formula  space group  case  theory  calculated absolute difference between the G0W0 band gap and 1.7 eV [eV]
tetragonal LaCdAsO  P4/nmm  start: r²SCAN  derived from G0W0 from r2SCAN  0.31